Task: estimate the DFT-r2SCAN result for an electron trapped by its own lattice distortion in BaBi₂B₄O₁₀ in P2₁/c.
Answer: self-trapping energy E_ST 0.56 eV, depth of the level below the bottom of the conduction band 1.79 eV, lattice deformation energy 1.23 eV and hopping energy barrier E_hop 0.41 eV